Relaxed structures from a DFT study of these cases, among others:
- the reaction Ga(C2H5)2* + F* + C2H6(g) → Ga(C2H5)3* + HF(g) at a top Ga atom (originally bonded to 6 F) on GaF3(01-12) at its sixfold site
- the reaction Ga(C2H5)3* → Ga vacancy + Ga(C2H5)3(g) at a top Ga atom (originally bonded to 6 F) on GaF3(01-12) at its sixfold site
- the reaction Ga* + 3 F* → Ga vacancy + GaF3(g) at a top Ga atom (originally bonded to 6 F) on GaF3(01-12) at its sixfold site
- the reaction Ga* + 3 F* + 3 C2H6(g) → Ga vacancy + Ga(C2H5)3(g) + 3 HF(g) at a top Ga atom (originally bonded to 6 F) on GaF3(01-12) at its sixfold site
- the vacancy left by removing a top Ga atom (originally bonded to 6 F) and 3 F on GaF3(01-12) at its sixfold site
- the etch reaction GaF3(s) + 3 C2H6(g) → Ga(C2H5)3(g) + 3 HF(g) of bulk GaF3 (R-3c)
- gaseous Ga(C2H5)3
- the reaction Ga(C2H5)2* + F* + Zn(C2H5)2(g) → Ga(C2H5)3* + ZnF(C2H5)(g) at a top Ga atom (originally bonded to 6 F) on GaF3(01-12) at its sixfold site

They can include metastable forms and reference structures, such as a clean host or a free molecule. Learned potentials proposed many of the starting structures, and made any amorphous part.

A slab (C6F141Ga48H15), relaxed in r2SCAN+rVV10 with the first 56 atoms held:
210
Lattice="14.2072 0 0 0.9766 14.1736 0 0 0 30" pbc="T T F"
F 6.819 0.623 6
F 13.922 0.623 6
F 3.511 4.167 6.001
F 10.614 4.166 6
F 7.306 7.71 6
F 14.411 7.71 6
F 3.999 11.253 6
F 11.103 11.253 6
F 2.131 0.551 7.268
F 9.235 0.551 7.268
F 4.355 1.89 7.332
F 11.459 1.89 7.331
F 5.927 4.095 7.269
F 13.031 4.095 7.268
F 1.047 5.433 7.332
F 8.151 5.433 7.331
F 2.62 7.638 7.269
F 9.723 7.638 7.268
F 4.843 8.977 7.332
F 11.947 8.977 7.331
F 6.415 11.182 7.269
F 13.519 11.181 7.269
F 1.536 12.52 7.332
F 8.639 12.52 7.331
Ga 0.254 0.226 7.605
Ga 7.357 0.226 7.605
Ga 4.05 3.77 7.606
Ga 11.153 3.77 7.605
Ga 0.742 7.313 7.606
Ga 7.846 7.313 7.605
Ga 4.538 10.857 7.606
Ga 11.642 10.857 7.605
Ga 3.792 0.278 8.02
Ga 10.896 0.278 8.02
Ga 0.484 3.821 8.02
Ga 7.588 3.821 8.02
Ga 4.28 7.365 8.02
Ga 11.384 7.365 8.02
Ga 0.973 10.908 8.02
Ga 8.076 10.908 8.02
F 7.137 2.047 8.249
F 14.241 2.047 8.249
F 2.252 3.317 8.225
F 9.355 3.317 8.225
F 3.829 5.591 8.25
F 10.933 5.591 8.249
F 6.048 6.86 8.226
F 13.151 6.86 8.225
F 7.626 9.134 8.249
F 14.729 9.134 8.25
F 2.74 10.403 8.226
F 9.844 10.403 8.225
F 4.318 12.678 8.249
F 11.421 12.678 8.249
F 6.536 13.947 8.225
F 13.639 13.947 8.225
F 4.53 3.445 9.49
F 11.68 3.447 9.457
F 1.236 7.003 9.48
F 8.39 7.008 9.472
F 12.174 10.539 9.473
F 5.062 10.552 9.469
F 1.743 14.06 9.469
F 8.861 14.069 9.458
F 3.403 0.849 9.718
F 10.525 0.882 9.71
F 7.214 4.432 9.699
F 14.317 4.426 9.705
F 3.945 7.934 9.732
F 11.049 7.985 9.717
F 7.71 11.509 9.712
F 14.746 11.565 9.67
F 8.133 2.232 10.839
F 9.568 4.438 10.818
F 4.814 5.743 10.845
F 6.291 7.994 10.827
F 1.475 9.332 10.836
F 2.951 11.535 10.814
F 5.757 0.867 10.85
F 12.871 0.872 10.875
F 0.988 2.228 10.864
F 2.455 4.425 10.926
F 11.917 5.81 10.875
F 8.624 9.335 10.912
F 10.069 11.534 10.868
F 5.285 12.86 10.93
F 12.405 12.884 10.884
F 13.386 8.008 10.961
Ga 0.471 0.464 11.215
Ga 7.567 0.475 11.2
Ga 11.357 4.029 11.198
Ga 8.051 7.555 11.238
Ga 4.752 11.074 11.241
Ga 11.862 11.108 11.219
Ga 4.274 4.015 11.286
Ga 0.985 7.541 11.263
Ga 1.202 11.112 11.354
Ga 4.019 0.473 11.491
Ga 11.117 0.489 11.482
Ga 0.702 4.017 11.466
Ga 7.821 4.011 11.456
Ga 4.566 7.52 11.535
Ga 11.622 7.575 11.494
Ga 8.311 11.11 11.475
F 2.203 0.05 11.849
F 9.316 0.059 11.831
F 10.832 2.314 11.838
F 6.039 3.533 11.792
F 13.09 3.594 11.8
F 7.551 5.833 11.828
F 14.588 5.843 11.83
F 2.706 7.13 11.821
F 9.819 7.167 11.846
F 4.204 9.393 11.823
F 6.509 10.684 11.841
F 13.626 10.72 11.848
F 8.024 12.942 11.83
F 3.72 2.285 11.851
F 11.34 9.412 11.862
F 0.935 12.912 11.856
F 14.273 1.029 13.016
F 7.177 1.114 12.966
F 10.99 4.688 12.965
F 7.681 8.17 13.04
F 4.344 11.698 13.038
F 11.563 11.769 13.011
F 3.964 4.577 13.088
F 0.753 8.205 13.093
F 1.8 10.734 13.095
F 11.656 0.15 13.248
F 1.147 3.553 13.198
F 8.46 3.627 13.165
F 5.065 7.157 13.182
F 8.918 10.818 13.212
F 4.523 0.146 13.268
F 12.165 7.26 13.268
F 6.375 4.569 14.262
F 1.464 5.9 14.263
F 6.811 11.835 14.303
F 9.56 1.081 14.411
F 13.339 4.588 14.422
F 8.653 6.011 14.4
F 2.402 0.931 14.518
F 4.856 2.441 14.543
F 11.942 2.465 14.483
F 10.079 8.146 14.51
F 12.455 9.583 14.504
F 9.182 13.13 14.491
Ga 0.602 0.746 14.725
Ga 7.749 0.739 14.656
Ga 11.55 4.278 14.651
Ga 8.27 7.812 14.725
Ga 5.035 11.358 14.713
Ga 12.021 11.352 14.718
Ga 1.197 7.668 14.805
Ga 1.505 11.201 14.829
F 13.906 11.703 14.781
F 1.898 13.035 14.793
Ga 4.515 4.286 14.859
F 5.399 9.674 14.9
Ga 0.949 4.219 15.025
Ga 8.068 4.249 14.974
Ga 8.521 11.384 15.036
Ga 4.272 0.718 15.114
Ga 11.32 0.734 15.081
Ga 11.868 7.788 15.113
F 2.697 3.663 15.237
F 9.923 3.815 15.344
F 8.107 9.56 15.342
F 6.13 0.264 15.395
F 13.171 0.28 15.431
F 7.616 2.398 15.413
F 13.717 7.365 15.431
F 0.936 9.575 15.423
F 10.387 10.927 15.413
F 11.884 13.034 15.444
F 0.414 2.393 15.49
F 11.409 5.942 15.454
F 3.203 10.984 15.461
F 4.817 13.004 15.48
F 2.747 7.764 15.576
H 4.601 6.424 16.009
F 7.162 7.353 16.081
C 4.712 5.423 16.445
F 7.787 4.722 16.646
F 0.595 4.893 16.61
F 3.875 1.198 16.746
F 10.955 1.243 16.708
H 5.758 5.209 16.705
F 11.557 8.374 16.729
H 4.377 8.725 16.746
F 8.131 11.904 16.662
H 2.718 5.405 17.323
H 6.392 10.233 17.313
C 3.742 5.153 17.592
C 4.858 8.718 17.72
Ga 6.093 7.224 17.776
H 3.759 4.105 17.89
H 4.864 10.882 17.915
C 5.567 10.047 18.002
H 3.99 5.742 18.485
H 4.083 8.519 18.466
H 8.209 6.338 18.739
H 6.943 5.157 18.927
C 7.166 6.218 19.041
H 5.982 10.097 19.011
C 6.923 6.704 20.471
H 7.139 7.767 20.59
H 5.889 6.543 20.786
H 7.561 6.166 21.175

A slab (C6F141Ga48H15), relaxed in r2SCAN+rVV10 with the first 56 atoms held:
210
Lattice="14.2072 0 0 0.9766 14.1736 0 0 0 30" pbc="T T F"
F 6.819 0.623 6
F 13.922 0.623 6
F 3.511 4.167 6.001
F 10.614 4.166 6
F 7.306 7.71 6
F 14.411 7.71 6
F 3.999 11.253 6
F 11.103 11.253 6
F 2.131 0.551 7.268
F 9.235 0.551 7.268
F 4.355 1.89 7.332
F 11.459 1.89 7.331
F 5.927 4.095 7.269
F 13.031 4.095 7.268
F 1.047 5.433 7.332
F 8.151 5.433 7.331
F 2.62 7.638 7.269
F 9.723 7.638 7.268
F 4.843 8.977 7.332
F 11.947 8.977 7.331
F 6.415 11.182 7.269
F 13.519 11.181 7.269
F 1.536 12.52 7.332
F 8.639 12.52 7.331
Ga 0.254 0.226 7.605
Ga 7.357 0.226 7.605
Ga 4.05 3.77 7.606
Ga 11.153 3.77 7.605
Ga 0.742 7.313 7.606
Ga 7.846 7.313 7.605
Ga 4.538 10.857 7.606
Ga 11.642 10.857 7.605
Ga 3.792 0.278 8.02
Ga 10.896 0.278 8.02
Ga 0.484 3.821 8.02
Ga 7.588 3.821 8.02
Ga 4.28 7.365 8.02
Ga 11.384 7.365 8.02
Ga 0.973 10.908 8.02
Ga 8.076 10.908 8.02
F 7.137 2.047 8.249
F 14.241 2.047 8.249
F 2.252 3.317 8.225
F 9.355 3.317 8.225
F 3.829 5.591 8.25
F 10.933 5.591 8.249
F 6.048 6.86 8.226
F 13.151 6.86 8.225
F 7.626 9.134 8.249
F 14.729 9.134 8.25
F 2.74 10.403 8.226
F 9.844 10.403 8.225
F 4.318 12.678 8.249
F 11.421 12.678 8.249
F 6.536 13.947 8.225
F 13.639 13.947 8.225
F 8.87 14.07 9.447
F 4.561 3.429 9.459
F 11.662 3.456 9.477
F 1.276 7.003 9.457
F 8.331 7.04 9.522
F 5.051 10.538 9.486
F 12.179 10.536 9.462
F 1.751 14.067 9.468
F 3.38 0.895 9.693
F 10.528 0.877 9.712
F 7.205 4.44 9.694
F 14.286 4.384 9.706
F 3.941 7.974 9.724
F 11.029 7.96 9.719
F 7.698 11.502 9.707
F 14.827 11.517 9.713
F 5.758 0.894 10.799
F 8.112 2.25 10.831
F 2.437 4.39 10.81
F 4.811 5.78 10.794
F 10.073 11.535 10.817
F 12.877 0.887 10.882
F 1.007 2.221 10.87
F 9.559 4.433 10.887
F 11.919 5.792 10.89
F 13.368 7.997 10.884
F 1.52 9.331 10.864
F 2.973 11.5 10.896
F 5.283 12.871 10.892
F 12.41 12.881 10.872
F 6.267 7.987 10.969
F 8.608 9.325 10.951
Ga 0.471 0.456 11.219
Ga 7.569 0.483 11.181
Ga 4.25 4.02 11.206
Ga 11.367 4.02 11.235
Ga 0.963 7.56 11.211
Ga 11.863 11.102 11.212
Ga 8.069 7.559 11.344
Ga 4.769 11.069 11.257
Ga 4.021 0.486 11.421
Ga 7.796 4.021 11.45
Ga 11.127 0.476 11.485
Ga 0.713 3.999 11.474
Ga 4.532 7.518 11.5
Ga 11.625 7.565 11.502
Ga 1.216 11.097 11.478
Ga 8.329 11.124 11.463
F 0.405 5.837 11.726
F 2.23 0.056 11.836
F 9.312 0.075 11.829
F 10.828 2.304 11.831
F 5.989 3.584 11.789
F 7.498 5.829 11.836
F 2.711 7.13 11.83
F 11.33 9.4 11.843
F 6.521 10.687 11.836
F 13.618 10.685 11.824
F 8.002 12.961 11.79
F 3.741 2.296 11.856
F 13.114 3.599 11.854
F 9.832 7.126 11.859
F 4.258 9.348 11.917
F 0.93 12.929 11.852
F 7.168 1.126 12.939
F 3.798 4.718 12.895
F 0.121 1.092 13.01
F 11.031 4.66 13.012
F 0.673 8.202 12.995
F 4.433 11.716 13.04
F 11.534 11.753 12.986
F 11.662 0.118 13.241
F 4.646 0.178 13.182
F 1.22 3.568 13.229
F 8.247 3.63 13.209
F 4.99 6.955 13.248
F 7.712 8.1 13.159
F 1.777 10.777 13.228
F 8.955 10.89 13.171
F 12.185 7.244 13.262
F 0.984 5.853 14.126
F 6.801 11.86 14.308
F 11.831 2.417 14.392
F 5.986 4.636 14.399
F 8.448 5.923 14.405
F 9.244 13.159 14.369
F 2.532 0.827 14.467
F 9.578 1.114 14.466
Ga 4.317 5.601 14.461
F 10.045 8.045 14.513
F 12.406 9.532 14.516
F 13.895 11.583 14.486
Ga 7.796 0.75 14.613
F 1.948 13.056 14.586
Ga 0.696 0.702 14.688
Ga 11.471 4.211 14.734
Ga 1.153 7.606 14.671
Ga 5.078 11.267 14.708
Ga 12.077 11.341 14.682
F 13.311 4.311 14.824
F 2.938 7.184 14.772
Ga 4.349 0.51 14.993
Ga 7.842 4.263 14.998
Ga 8.232 7.805 14.965
F 5.491 9.589 14.962
Ga 8.584 11.47 15.017
Ga 11.371 0.706 15.094
Ga 1.062 4.223 15.077
Ga 11.827 7.77 15.126
Ga 1.496 11.228 15.096
F 3.005 4.444 15.172
F 6.186 0.176 15.326
F 7.459 2.393 15.338
F 1.323 9.308 15.343
F 8.148 9.723 15.252
F 13.258 0.397 15.429
F 9.792 3.832 15.352
F 3.354 10.98 15.378
F 10.441 10.994 15.411
F 11.987 13.034 15.441
F 0.831 2.36 15.516
F 11.403 5.912 15.453
F 13.712 7.432 15.472
F 4.89 12.984 15.57
F 4.361 1.974 15.912
F 4.886 6.208 16.077
H 6.521 8.236 16.618
F 8.213 12.099 16.614
F 11.026 1.277 16.708
F 7.545 4.607 16.692
F 0.937 4.913 16.685
C 7.415 7.608 16.741
H 4.007 8.857 16.704
F 11.499 8.305 16.759
F 1.077 11.602 16.751
H 7.188 6.549 16.865
H 5.218 3.88 17.452
H 2.108 7.306 17.517
C 3.931 8.517 17.738
H 8.563 9.185 17.72
Ga 5.049 6.942 17.895
H 9.263 7.58 17.899
C 8.324 8.131 17.855
H 1.82 9.002 17.933
C 2.484 8.152 18.104
C 4.87 4.144 18.449
H 3.783 4.249 18.408
H 4.304 9.318 18.38
H 7.84 8.025 18.832
H 6.65 5.3 18.927
C 5.565 5.411 18.961
H 5.095 3.302 19.106
H 2.385 7.866 19.152
H 5.285 5.633 19.995

A slab (C6F141Ga48H15), relaxed in r2SCAN+rVV10 with the first 56 atoms held:
210
Lattice="14.2072 0 0 0.9766 14.1736 0 0 0 30" pbc="T T F"
F 6.819 0.623 6
F 13.922 0.623 6
F 3.511 4.167 6.001
F 10.614 4.166 6
F 7.306 7.71 6
F 14.411 7.71 6
F 3.999 11.253 6
F 11.103 11.253 6
F 2.131 0.551 7.268
F 9.235 0.551 7.268
F 4.355 1.89 7.332
F 11.459 1.89 7.331
F 5.927 4.095 7.269
F 13.031 4.095 7.268
F 1.047 5.433 7.332
F 8.151 5.433 7.331
F 2.62 7.638 7.269
F 9.723 7.638 7.268
F 4.843 8.977 7.332
F 11.947 8.977 7.331
F 6.415 11.182 7.269
F 13.519 11.181 7.269
F 1.536 12.52 7.332
F 8.639 12.52 7.331
Ga 0.254 0.226 7.605
Ga 7.357 0.226 7.605
Ga 4.05 3.77 7.606
Ga 11.153 3.77 7.605
Ga 0.742 7.313 7.606
Ga 7.846 7.313 7.605
Ga 4.538 10.857 7.606
Ga 11.642 10.857 7.605
Ga 3.792 0.278 8.02
Ga 10.896 0.278 8.02
Ga 0.484 3.821 8.02
Ga 7.588 3.821 8.02
Ga 4.28 7.365 8.02
Ga 11.384 7.365 8.02
Ga 0.973 10.908 8.02
Ga 8.076 10.908 8.02
F 7.137 2.047 8.249
F 14.241 2.047 8.249
F 2.252 3.317 8.225
F 9.355 3.317 8.225
F 3.829 5.591 8.25
F 10.933 5.591 8.249
F 6.048 6.86 8.226
F 13.151 6.86 8.225
F 7.626 9.134 8.249
F 14.729 9.134 8.25
F 2.74 10.403 8.226
F 9.844 10.403 8.225
F 4.318 12.678 8.249
F 11.421 12.678 8.249
F 6.536 13.947 8.225
F 13.639 13.947 8.225
F 4.527 3.44 9.494
F 11.683 3.444 9.454
F 1.235 7.007 9.481
F 8.4 6.997 9.46
F 12.176 10.544 9.474
F 5.047 10.568 9.486
F 1.742 14.064 9.47
F 8.855 14.069 9.46
F 3.404 0.831 9.727
F 10.516 0.882 9.709
F 7.2 4.437 9.693
F 14.32 4.43 9.704
F 3.94 7.933 9.727
F 11.06 7.989 9.715
F 7.71 11.513 9.711
F 14.759 11.568 9.672
F 8.116 2.229 10.829
F 9.569 4.433 10.802
F 4.821 5.736 10.833
F 6.298 7.986 10.797
F 1.478 9.338 10.839
F 5.745 0.861 10.859
F 12.86 0.878 10.866
F 0.986 2.233 10.859
F 2.46 4.428 10.939
F 11.924 5.807 10.874
F 8.643 9.341 10.876
F 2.961 11.545 10.873
F 10.07 11.543 10.868
F 12.401 12.889 10.888
F 13.391 8.011 10.968
F 5.271 12.846 11.004
Ga 0.46 0.471 11.213
Ga 7.557 0.471 11.203
Ga 11.357 4.03 11.192
Ga 8.063 7.56 11.216
Ga 11.859 11.11 11.221
Ga 4.277 4.016 11.291
Ga 0.992 7.544 11.268
Ga 4.757 11.057 11.284
Ga 7.821 4.013 11.435
Ga 1.199 11.116 11.362
Ga 4.008 0.476 11.506
Ga 11.109 0.492 11.48
Ga 0.7 4.022 11.465
Ga 4.574 7.511 11.517
Ga 11.628 7.576 11.493
Ga 8.316 11.104 11.475
F 9.307 0.067 11.835
F 10.826 2.318 11.834
F 6.041 3.545 11.807
F 13.087 3.594 11.798
F 7.564 5.831 11.825
F 14.588 5.845 11.83
F 2.713 7.117 11.813
F 9.83 7.155 11.822
F 4.194 9.374 11.819
F 6.52 10.653 11.835
F 13.621 10.726 11.848
F 8.018 12.938 11.829
F 2.189 0.065 11.863
F 3.717 2.293 11.859
F 11.338 9.414 11.862
F 0.921 12.922 11.852
F 7.162 1.119 12.971
F 14.243 1.056 13.004
F 10.978 4.682 12.963
F 7.734 8.191 12.984
F 11.552 11.777 13.012
F 8.464 3.595 13.137
F 3.995 4.611 13.102
F 0.767 8.206 13.094
F 1.77 10.742 13.107
F 1.143 3.562 13.195
F 5.093 7.182 13.16
F 8.905 10.828 13.219
F 4.384 11.56 13.154
F 4.506 0.149 13.283
F 11.64 0.164 13.253
F 12.152 7.254 13.271
F 6.409 4.592 14.333
F 1.464 5.915 14.272
F 6.768 11.8 14.303
F 9.535 1.089 14.412
F 13.334 4.605 14.395
F 8.784 5.945 14.37
F 2.376 0.963 14.518
F 4.855 2.454 14.478
F 11.93 2.476 14.492
F 10.06 8.123 14.525
F 12.42 9.593 14.498
F 9.127 13.134 14.515
Ga 11.552 4.29 14.646
Ga 7.729 0.749 14.662
Ga 0.571 0.77 14.712
Ga 8.233 7.775 14.695
Ga 11.976 11.359 14.726
F 1.846 13.067 14.728
Ga 1.203 7.689 14.819
Ga 1.455 11.225 14.833
F 13.86 11.72 14.815
Ga 4.501 4.286 14.871
Ga 8.117 4.27 14.915
Ga 5.016 11.394 14.885
Ga 0.934 4.242 15.021
Ga 11.297 0.741 15.085
Ga 4.246 0.77 15.108
Ga 11.854 7.794 15.111
Ga 8.466 11.354 15.059
F 2.683 3.682 15.214
F 8.097 9.528 15.337
F 6.115 0.331 15.432
F 13.145 0.305 15.446
F 7.632 2.449 15.411
F 9.926 3.799 15.36
F 13.709 7.37 15.412
F 0.9 9.586 15.413
F 10.353 10.934 15.433
F 11.843 13.051 15.444
F 0.392 2.414 15.484
F 11.415 5.934 15.48
F 3.126 11.058 15.504
F 4.788 13.097 15.523
F 6.909 7.161 15.641
F 2.746 7.785 15.599
F 5.443 9.95 15.725
H 5.32 6.015 16.427
F 0.57 4.887 16.613
C 4.824 5.063 16.638
F 3.867 1.332 16.724
F 10.908 1.263 16.707
F 7.939 4.749 16.702
F 11.578 8.375 16.736
F 8.1 11.911 16.676
H 5.544 4.299 16.976
H 9.044 7.18 17.116
H 2.91 5.879 17.233
C 3.651 5.173 17.6
H 6.771 2.279 17.729
H 3.158 4.214 17.748
H 6.591 7.827 17.84
H 8.879 8.711 17.973
C 8.747 7.632 18.067
Ga 6.96 5.381 18.286
H 5.177 2.618 18.39
C 7.306 7.284 18.457
C 6.23 2.509 18.648
H 3.98 5.534 18.582
H 9.475 7.276 18.798
H 6.31 1.635 19.297
C 6.79 3.75 19.336
H 7.115 7.555 19.499
H 7.821 3.572 19.67
H 6.219 3.999 20.234

A slab (C6F141Ga48H15), relaxed in r2SCAN+rVV10 with the first 56 atoms held:
210
Lattice="14.2072 0 0 0.9766 14.1736 0 0 0 30" pbc="T T F"
F 6.819 0.623 6
F 13.922 0.623 6
F 3.511 4.167 6.001
F 10.614 4.166 6
F 7.306 7.71 6
F 14.411 7.71 6
F 3.999 11.253 6
F 11.103 11.253 6
F 2.131 0.551 7.268
F 9.235 0.551 7.268
F 4.355 1.89 7.332
F 11.459 1.89 7.331
F 5.927 4.095 7.269
F 13.031 4.095 7.268
F 1.047 5.433 7.332
F 8.151 5.433 7.331
F 2.62 7.638 7.269
F 9.723 7.638 7.268
F 4.843 8.977 7.332
F 11.947 8.977 7.331
F 6.415 11.182 7.269
F 13.519 11.181 7.269
F 1.536 12.52 7.332
F 8.639 12.52 7.331
Ga 0.254 0.226 7.605
Ga 7.357 0.226 7.605
Ga 4.05 3.77 7.606
Ga 11.153 3.77 7.605
Ga 0.742 7.313 7.606
Ga 7.846 7.313 7.605
Ga 4.538 10.857 7.606
Ga 11.642 10.857 7.605
Ga 3.792 0.278 8.02
Ga 10.896 0.278 8.02
Ga 0.484 3.821 8.02
Ga 7.588 3.821 8.02
Ga 4.28 7.365 8.02
Ga 11.384 7.365 8.02
Ga 0.973 10.908 8.02
Ga 8.076 10.908 8.02
F 7.137 2.047 8.249
F 14.241 2.047 8.249
F 2.252 3.317 8.225
F 9.355 3.317 8.225
F 3.829 5.591 8.25
F 10.933 5.591 8.249
F 6.048 6.86 8.226
F 13.151 6.86 8.225
F 7.626 9.134 8.249
F 14.729 9.134 8.25
F 2.74 10.403 8.226
F 9.844 10.403 8.225
F 4.318 12.678 8.249
F 11.421 12.678 8.249
F 6.536 13.947 8.225
F 13.639 13.947 8.225
F 8.87 14.07 9.447
F 4.558 3.434 9.463
F 11.662 3.454 9.475
F 1.277 7.003 9.456
F 8.332 7.037 9.518
F 5.051 10.539 9.486
F 12.179 10.535 9.462
F 1.751 14.067 9.469
F 3.382 0.896 9.694
F 10.528 0.876 9.712
F 7.203 4.438 9.694
F 14.286 4.385 9.705
F 3.941 7.971 9.725
F 11.028 7.961 9.718
F 7.698 11.504 9.707
F 14.826 11.517 9.713
F 5.759 0.896 10.803
F 8.113 2.249 10.833
F 2.438 4.395 10.818
F 4.812 5.783 10.802
F 10.074 11.535 10.817
F 12.877 0.886 10.883
F 1.006 2.222 10.869
F 9.558 4.431 10.885
F 11.918 5.79 10.886
F 13.368 7.999 10.88
F 1.52 9.332 10.862
F 8.608 9.325 10.947
F 2.971 11.503 10.895
F 5.285 12.874 10.889
F 12.411 12.88 10.873
F 6.265 7.986 10.97
Ga 0.472 0.457 11.219
Ga 7.57 0.481 11.182
Ga 4.251 4.023 11.214
Ga 11.367 4.019 11.233
Ga 0.963 7.562 11.21
Ga 11.864 11.1 11.212
Ga 8.069 7.557 11.334
Ga 4.769 11.073 11.255
Ga 4.022 0.488 11.424
Ga 7.796 4.02 11.45
Ga 11.127 0.475 11.485
Ga 0.712 4 11.473
Ga 4.53 7.522 11.507
Ga 11.626 7.563 11.498
Ga 1.216 11.097 11.479
Ga 8.329 11.123 11.462
F 14.607 5.839 11.722
F 2.23 0.058 11.838
F 9.312 0.073 11.83
F 10.829 2.302 11.832
F 5.99 3.584 11.794
F 7.499 5.828 11.833
F 2.708 7.133 11.835
F 11.331 9.398 11.844
F 6.521 10.689 11.835
F 13.618 10.685 11.826
F 8.003 12.96 11.792
F 3.74 2.298 11.859
F 13.113 3.6 11.853
F 9.832 7.124 11.852
F 4.255 9.352 11.913
F 0.931 12.928 11.853
F 7.17 1.121 12.941
F 3.81 4.721 12.908
F 0.121 1.092 13.01
F 11.025 4.657 13.008
F 0.669 8.208 12.995
F 4.433 11.728 13.034
F 11.536 11.75 12.987
F 7.713 8.096 13.146
F 11.661 0.117 13.242
F 4.645 0.181 13.186
F 1.222 3.568 13.225
F 8.242 3.629 13.21
F 1.773 10.767 13.229
F 8.958 10.892 13.169
F 4.979 6.965 13.261
F 12.192 7.238 13.255
F 0.986 5.856 14.116
F 6.804 11.857 14.312
F 11.833 2.413 14.398
F 5.994 4.672 14.414
F 8.472 5.916 14.397
F 9.246 13.157 14.388
F 2.532 0.821 14.482
F 9.577 1.112 14.469
Ga 4.314 5.611 14.482
F 10.057 8.056 14.476
F 12.409 9.528 14.514
F 13.896 11.575 14.498
Ga 7.795 0.75 14.617
F 1.948 13.049 14.568
Ga 0.696 0.695 14.687
Ga 11.469 4.208 14.728
Ga 1.144 7.606 14.669
Ga 5.081 11.252 14.695
Ga 12.077 11.336 14.683
F 13.307 4.318 14.804
F 2.928 7.191 14.793
F 5.485 9.557 14.845
Ga 8.257 7.799 14.936
Ga 4.349 0.5 15.001
Ga 7.846 4.263 15
Ga 8.585 11.464 15.017
Ga 11.372 0.701 15.095
Ga 1.058 4.224 15.07
Ga 11.827 7.765 15.117
Ga 1.501 11.223 15.096
F 2.999 4.446 15.174
F 8.143 9.715 15.235
F 6.19 0.167 15.332
F 7.455 2.395 15.336
F 13.258 0.387 15.429
F 9.794 3.824 15.352
F 11.394 5.912 15.444
F 1.316 9.302 15.364
F 3.36 10.962 15.366
F 10.44 10.987 15.412
F 11.985 13.029 15.44
F 0.821 2.36 15.507
F 13.703 7.426 15.471
F 4.891 12.969 15.567
F 4.368 1.965 15.917
F 4.847 6.205 16.124
H 6.521 8.218 16.516
H 3.867 8.844 16.638
F 8.199 12.058 16.626
F 11.026 1.264 16.711
F 7.556 4.613 16.695
F 0.917 4.921 16.672
C 7.416 7.604 16.697
F 11.462 8.303 16.742
F 1.109 11.629 16.749
H 7.205 6.544 16.828
H 5.907 10.157 17.403
C 4.206 8.802 17.673
H 8.506 9.223 17.677
C 8.277 8.169 17.83
Ga 5.127 7.101 17.857
H 9.221 7.633 17.917
H 4.405 10.946 17.909
C 5.018 10.049 18.031
H 3.312 8.737 18.303
H 6.515 5.189 18.688
H 7.763 8.082 18.795
H 4.803 4.892 18.858
C 5.585 5.637 19.039
H 5.367 10.038 19.065
C 5.648 6.023 20.517
H 6.454 6.731 20.719
H 4.718 6.476 20.867
H 5.832 5.143 21.136
